formula, case, theory, remark, electric quadrupole interaction constant C_Q(⁶⁷Zn) [MHz]
amorphous form of InGaZnO4, "Zn atom (bonded to 5 O; to 4 O without the defect; 3.43 Å from the defect) at an O vacancy holding two H (charge +2; as one H on metal and a hydroxyl; the missing O was bonded to 1 In and 2 Ga; nearest metals Ga at 1.9 Å, Ga at 2.1 Å, In at 2.3 Å, Zn at 2.9 Å and Zn at 3.1 Å)", LAK on r²SCAN geometries, such values missed their lab check; a learned potential made the glass; includes a lasting rearrangement of the glass, 5.9